DFT results

Crystal	Symmetry	System	Theory	Remark	Only thermodynamically stable charge state [e]
hexagonal gallium(III) nitride	-	Er<sub>Ga</sub> center	DD-RSH-CAM	-	0.00
alpha-GeTe	R3m	Ba on Ge's site	r2SCAN+rVV10 with HSE06 band edges	this method missed its lab check	0.00
GeSi<sub>3</sub>	P-4m2, No. 115	Pt<sub>i</sub> center, atomically ordered alloy	HSE06	a lower state may be missing; a further charge may be stable; this method missed its lab check	0.00
AlIn<sub>3</sub>As<sub>4</sub>	P-43m, No. 215	B<sub>In</sub> center, atomically ordered alloy	r2SCAN+rVV10 with HSE06 band edges	-	0.00
CuAu-ordered AlGaAs<sub>2</sub>	-	Sb<sub>As</sub> center, atomically ordered alloy	r2SCAN with HSE06 band edges	-	0.00
zinc blende aluminum arsenide	-	Ar<sub>i</sub> center	HSE06	a lower state may be missing; this method missed its lab check	0.00
zinc blende gallium(III) arsenide	-	Bi<sub>As</sub> center	HSE06	-	0.00
zinc blende indium(III) phosphide	-	Bi<sub>P</sub> center	r2SCAN+rVV10 with HSE06 band edges	a further charge may be stable	0.00
diamond cubic silicon	Fd-3m, No. 227	Sn<sub>Si</sub> center	r2SCAN with HSE06 band edges	-	0.00
3C-gallium(III) phosphide	-	B<sub>Ga</sub> center	r2SCAN with HSE06 band edges	-	0.00
rhombohedral molybdenum disulphide	-	O<sub>i</sub> center	r2SCAN+rVV10 with HSE06 band edges	a further charge may be stable; a lower state may be missing	0.00